DFT results

According to r2SCAN meta-GGA, PbBiO2Cl (P4/mmm) has an E_f of -1.42 eV per atom.
At the r2SCAN+rVV10 level, In2TeSe2 (R3m) shows a CBM effective mass of 0.13 m₀.
According to PBEsol, fully quasi-harmonic, Ti2BC (Cmcm) has a mean linear thermal expansion coefficient at 300 K (full QHA, PBEsol) of 5.8 10⁻⁶/K.
According to r2SCAN+rVV10, wülfingite (Zn(OH)2) has a net magnetic moment μ of 0.00 Bohr magnetons per atom.
According to r2SCAN+rVV10, Bi2Se3 (Cm) has a net magnetic moment μ of 0.00 Bohr magnetons per atom.
At the r2SCAN meta-GGA level, NaBaFeH7 (C2221) shows an E_f of -0.33 eV per atom.
At the HSE06 hybrid DFT level, Cs2BrClF8 (Immm) shows a computed band gap of 5.21 eV.
At the r2SCAN+rVV10 level, Rb2Pb2O3 (I213) shows a pressure coefficient of the mean refractive index of 32.54 10⁻³ per GPa, a max. stress optical coefficient (SOC) of 49.2 per TPa, a max. AOFM for longitudinal acoustic waves of 79.86 10⁻¹⁵ s³/kg and a maximum Brillouin figure of merit n⁷p²/(ρv) of 713.8 10⁻⁹ m² s/kg.
At the the Bethe-Salpeter equation (on r2SCAN's bands) level, BiTaO4 (C2/c) shows a S1 exciton binding energy (BSE) of 0.439 eV and a ΔEST of 35.5 meV.
At the r2SCAN meta-GGA level, gamma-GaSe (R3m) shows a computed Kane energy parameter of the lowest vertical band-to-band transition of 3.13 eV and a computed optical absorption edge minus bandgap of 0.74 eV.
At the r2SCAN meta-GGA level, Li2Fe3NiSi2 (P-4m2) shows an atomic volume of 10.9 Å3/atom.
According to r2SCAN+D4, NbSCl (P-3m1) has an E_f of -1.44 eV per atom.
According to r2SCAN meta-GGA, ordered ZrGa0.5Al2.5 (Immm) has a D_calc of 4.69 g cm⁻³, a ΔE vs. competing phases of 0 meV atom⁻¹, an atomisation energy per atom of 4.56 eV per atom and a D(EF) of 0.24 per eV per atom.
According to r2SCAN meta-GGA, inverse Heusler Fe2CoSi (F-43m) has a shear modulus of 112 GPa and a Young's modulus of elasticity of 287 GPa.
At the r2SCAN meta-GGA level, CaAl (Cmcm) shows an atomic volume of 27.5 Å3/atom.
According to linear response in PBEsol, CsCl-type RuSi (Pm-3m) has an electron-phonon coupling parameter λel-ph of 0.14.
At the r2SCAN meta-GGA level, Rb2MoO3(SeO3) (Pnma) shows an optical permittivity ε_opt of 3.04, a lowest optical phonon frequency of 30 cm⁻¹, a top of the phonon spectrum at Γ with the LO–TO correction applied of 949 cm⁻¹, a maximum principal refractive index n_max of 1.79 and a largest principal value of Z*(Mo) of 6.71 e.
According to DD-r2SCANH with spin-orbit coupling, BaNbSbO6 (Pc) has a computed band gap of 4.36 eV.
According to Boltzmann equation in PET-MAD, on a structure that the potential relaxed and DFT didn't, Ca2CdAs2 (Cmc21) (temperature: 300) has an average phonon thermal conductivity at 300 K from Boltzmann transport with an ML potential of 1.52 W m-1 K-1, a lattice thermal conductivity along the most conductive direction at 300 K from the Boltzmann transport equation with a machine-learned potential of 1.88 W m-1 K-1, a phonon thermal conductivity κph in the direction where it is lowest, from the Boltzmann equation with an ML potential at 300 K of 1.27 W m-1 K-1, an anisotropy factor κ_lat(max)/κ_lat(min) at T = 300 K from the BTE with MLIP force constants of 1.48, an isotropic average of κl at 300 K in the absence of isotopic disorder (MLFF-based Boltzmann transport calculation) of 1.53 W m-1 K-1 and a mean relative phonon linewidth at 300 K (BTE, machine-learning potential) of 2.8 %.
At the r2SCAN+U level, Ni2CoMnO6 (R3) shows an atomic volume of 9.3 Å3/atom.
According to r2SCAN+U, Li2CuCoO4 (P2/m) has a D_calc of 5.04 g cm⁻³ and a ΔE vs. competing phases of 15 meV atom⁻¹.
At the r2SCAN+rVV10 level, PdTe (R-3m) shows a plasma frequency maximized over polarization directions of 5.66 eV and an average in-plane plasma frequency of 5.66 eV.
According to r2SCAN meta-GGA, Lu2HgO2Br4 (C2/m) has a highest zone-centre vibrational wavenumber excluding the longitudinal-optical (LO) shift of 567 cm⁻¹, a frequency of the most intense Raman mode in the 120–400 cm⁻¹ range of 190 cm⁻¹, a Raman scattering efficiency of the strongest peak in the 120–400 cm⁻¹ range of 594.4 10⁻⁹ per cm and steradian, a Raman efficiency summed over all non-longitudinal modes between 120 and 400 cm⁻¹ of 633.2 10⁻⁹ per cm and steradian and an integrated intensity of the strongest Raman peak between 120 and 400 cm⁻¹ relative to the whole spectrum of 56 %.
At the r2SCAN+rVV10 level, Li3LuF6 (P312) shows an atomic volume of 10.5 Å3/atom.